Calculated properties

GaSb (space group F$\bar{4}$3m, No. 216), Ga PKA, bonded to 4 Sb, 144-atom cell at 0 K, kicked about 3° off [-1-1-1], 68° from pointing at a bonded neighbour, on a line that passes 2.3 Å from the Sb atom 4.5 Å ahead / r2SCAN molecular dynamics (remark: not checked against measurements) / displacement threshold T$_d$ for residual damage of any type: 6.04 eV / TDE for Frenkel pair production (PKA or any other atom): 6.04 eV
HfO$_2$, O PKA, monoclinic baddeleyite structure, axes a < b < c, β = 99°, bonded to 4 Hf, 192-atom cell at 0 K, kicked along [1 0.58 -0.25], 31° from pointing at a bonded neighbour, on a line that passes 1.0 Å from the O atom 2.8 Å ahead / r2SCAN molecular dynamics (remark: this method missed its lab check in oxides) / displacement threshold T$_d$ for residual damage of any type: 34.2 eV / TDE for Frenkel pair production (PKA or any other atom): 34.2 eV